Simulation summary

r2SCAN meta-GGA predicts that AuGeN (#186) has a volume per atom of 14.5 A^3/atom.

r2SCAN meta-GGA gives Ti2Mn3Al(31-1) (#12) a WF of 3.78 eV.

r2SCAN meta-GGA gives YHf3N3 (#160) a formation energy per atom of -1.63 eV per atom.

r2SCAN+U+rVV10 predicts that Bi2FeO5 (I41/a) has a ρ of 8.44 g/cc and an E_hull (compound itself excluded from the hull) of 54 meV atom⁻¹.

r2SCAN meta-GGA gives VO2F (vanadium dioxyfluoride) (#9) a bulk modulus B of 33 GPa.

r2SCAN meta-GGA predicts that Ba3Sn3N4 (C2) has a formation energy per atom of -0.57 eV per atom.

r2SCAN+rVV10 gives Cu2HfRuS5 (#82) a formation energy per atom of -0.86 eV per atom.

r2SCAN meta-GGA gives Ti2CuBe3 (#194) a formation energy per atom of -0.23 eV per atom.